Within GW (G0W0 from HSE06), Mg2AgAlTe4 (space group I-42m) (-0.5% biaxial strain in the (100) plane) is found to have a calculated energy band gap of 3.18 eV.